Formula, Symmetry, System, Functional, Remark, Softest optical mode frequency at q = 0 (negative if unstable) [cm-1]
Pb2HgTe3, Immm, -, PET-OMat-S (machine-learned potential), -, -33.95
YSc3GaN5, I4mm, -, MACE-MPA-0 (machine-learned potential), -, -198.2
Ir3PdFe3, R3, -, PET-OMat-S (machine-learned potential), -, 99.29
CsO, Immm, -, DFT-PBE, -, 62.75
ordered Zr0.5Ti0.5Te2, -, "isolated sheet, -1.2% biaxial strain in its plane", r2SCAN+D3(BJ)-ATM, doubtful, 57.30
Na3As-type Na3Sb, -, +1.5% biaxial strain in the (0001) plane, PBE+D3(BJ), -, 43.35
Cd2AsBr, R3m, -, optB88-vdW, -, 27.81
NiAs-type NiBi, P6_3/mmc, -, AM05, -, 95.43
FeSe, -, "sheet, +1% biaxial strain in its plane", PET-OMAD-S (machine-learned potential), -, 139.3
Li2TaVN4, C2/m, -, MACE-MPA-0 (machine-learned potential), -, -278.3
ordered In0.5Ga0.5N, P3m1, at 9 GPa, PBEsol+D3, -, 95.96
CoCuAl2, P4/mmm, -, SevenNet-0 (machine-learned potential), -, 97.07